First-principles data

## oxygen vacancy in amorphous InGaZnO$_4$ (cooling rate 270 K/ps), 6-site average, local environment of the O site: 1 In, 1 Ga, 2 Zn
HSE06 results
remark: a learned potential made the glass; not checked against measurements; the RPA puts such levels lower in energy; some of its traps are shallow in r2SCAN, and may ionise in a larger cell
transition level ε(2+/0) measured down from the CBM: -0.11 eV
+2/0 charge transition level below the conduction-band edge, without any site change between charge states: -0.01 eV